Task: estimate the PBE result for NbTi3N4 in P4/mmm.
Answer: formation energy -1.5 eV/atom

Task: estimate the PBE result for V2LaKO6 in P4/mmm (remark: doubtful).
Answer: spin polarisation near the Fermi level 48.78 %

Task: estimate the PBE result for LaLuAl2O6 in I-42m (+1% uniaxial strain along [110]).
Answer: energy relative to the unstrained cell 0.753 meV/atom and uniaxial stress, positive in tension 2.220 GPa

Q: What does SevenNet-0 (machine-learned potential) give for CuLi2AgS2 in P-6m2?
A: The volume is 17 Å³/atom.